Calculated properties

Task: estimate the harmonic transition-state theory on rev-vdW-DF2 result for the reaction Mo(CH2CHCH2)Cp(CO)2* → Mo(CH2CHCH2)Cp(CO)* + CO* on Mo(110) precovered with 11.4 H per nm² (1.75 nm² cell) (remark: this method missed its lab check on clean surfaces' barriers; no saddle, as the path falls straight to the products; may be too fast, as any rise to the separated fragments isn't counted).
Answer: common logarithm of the reaction probability per surface collision from the gas phase at 300 °C, layer blocking not included 0.0